Computed values

- Ca₄AsSe₂Cl (I4/mmm, #139): PBE0 mean atomic volume 26.2 Å^3/atom
- TaW₂C₂ (C2/m, #12): HISS mean atomic volume 11.7 Å^3/atom